First-principles data

Task: estimate the the study of doping limits (r²SCAN, against HSE06's band edges) result for K2SO4 (space group Pnma).
Answer: p-type doping limit above the VBM 0.50 eV

Task: estimate the DFT-r2SCAN result for a (013)-oriented MoVZr surface (space group Imma).
Answer: surface formation energy 2.40 J/m²